First-principles data

rVV10 run on GeBi₂Te₄ (R3̄m), Sc_Ge defect, 1-in-4 replacement finished: substitution energy = -1.98 eV
r²SCAN run on ScHfAu₄, (010) film, ~9 Å thick ({100} of the parent tetragonal lattice), outermost Au replaced by Ag finished: density of states within about 0.2 eV of the Fermi level = 0.463 states/eV per atom
BLYP run on (110) NbW₂Ge₂Si₄ surface (I4mm), film 4.6 angstroms in thickness (remark: doubtful: it includes the strain energy of another functional's geometry) finished: surface energy = 1.21 J/m²
GGA-PBEsol run on (112̄0) La₄Zn₃Ga surface (R3̄m), film 13.1 angstroms in thickness (remark: doubtful: the cell's symmetry or starting geometry may have kept it from a lower structure) finished: work function = 3.12 eV
HSE run on V₅Pd (C2/m), Cr_V defect (site 2 of 3), 1-in-20 replacement finished: substitution energy = 1.44 eV
HSE run on Ga4Al4As7Sb (Cm), neutral Al vacancy (site 4 of 4), 32-atom cell (remark: doubtful: the moment doesn't fit the electron count, so bands are partly filled on this k-mesh) finished: calculated widest gap near the Fermi level = 0.714 eV, calculated gap between filled and empty levels = 0.000 eV, net spin moment of the cell = 1.5 μB, largest spin moment on one atom = 0.304 μB
r2SCAN+SOC run on CdZn₃S₂Te₂ (P3m1) finished: electron effective mass = 0.14 electron masses
GGA-PBEsol run on Y₄N₂STe₂ (C2/m) finished: calculated band gap = 0.61 eV
r²SCAN run on scheelite-type CaMoO4 (I41/a), Ba substituting for Ca, 1 in 8 finished: lattice constant a = 5.278 Å, lattice constant c = 11.56 Å, mean distance from the doped site to its 8 nearest neighbours = 2.646 Å, change in volume per atom = 3.625 %
PBEsol+DMFT run on ScZrTi2P2 (I4mm) finished: largest lasting moment of a d shell in the paramagnet = 0.228 μB, largest instantaneous moment of a d shell = 1.647 μB, mass enhancement of the quasiparticles = 1.167
GGA-PBEsol run on In2BiSe4 (Imma), As substituting for Se (next to 1 Bi and 3 In), 1 in 16 finished: density of states within about 0.4 eV of the Fermi level = 0.215 states/eV per atom
HSE run on B₅N₂PAs₂ (Cm), V_N× defect (site 1 of 2), 30-atom supercell, referenced to the pure elements (remark: doubtful: it includes the strain energy of another functional's geometry) finished: formation energy = 4.21 eV
BLYP run on (001) Ti₂Co surface (I4/mmm), film 9.5 angstroms in thickness finished: work function = 2.97 eV
optB88-vdW run on (100) IrPt₃ surface (P4/nmm), film 8.2 angstroms in thickness finished: density of states within about 0.2 eV of the Fermi level = 1.679 states/eV per atom
HSE run on Rb2Li4Ac2Bi3Sb (Cm) finished: volume = 33.2 Å³ per atom
GW (G₀W₀@r2SCAN) run on As2Se3 (P-3m1) finished: calculated smallest direct gap = 0.971 eV; vs expt.: As2Se3 (phase not stated): smallest direct gap 2.2 eV (single crystal, optical absorption and photoconduction)
r²SCAN run on MnCuGa (P6̄2m) finished: density of states within about 0.4 eV of the Fermi level = 0.437 states/eV per atom, spin polarisation near the Fermi level = -37.02 %, largest spin moment on one atom = 3.545 μB
HSE run on Zr3RhPd2Al3 (P-62m), (10-10) surface, 18.5 Å film finished: calculated band gap = 0.00 eV
r²SCAN run on WMoAl2 (P4mm) finished: lattice constant a = 3.230 Å, lattice constant c = 5.858 Å
SOGGA run on (100) Ni₃Fe surface (P4/nmm), film 4.9 angstroms in thickness finished: density of states within about 0.2 eV of the Fermi level = 1.763 states/eV per atom, spin polarisation near the Fermi level = -78.81 %, largest spin moment on one atom = 2.848 μB
SOGGA run on (110) W₂MoCo₃ surface (Pmm2), film 8.5 angstroms in thickness finished: density of states within about 0.2 eV of the Fermi level = 1.294 states/eV per atom
rVV10 run on Hf2S3Se (P21/m), neutral S vacancy (site 2 of 3), 24-atom cell (remark: doubtful) finished: net spin moment of the cell = 0.497 μB, largest spin moment on one atom = 0.032 μB
GGA-PBEsol run on (001) Zr₂In surface (C2/m), film 6.9 angstroms in thickness finished: surface energy = 1.51 J/m²
PET-OMat-S (machine-learned potential) run on NiPtBi2 (P-3m1) finished: shear modulus (Hill average) = 31.10 GPa, Young's modulus (Hill average) = 83.90 GPa, elastic constant C11 = 127.1 GPa, elastic constant C12 = 71.22 GPa, elastic constant C13 = 71.95 GPa, elastic constant C33 = 152.0 GPa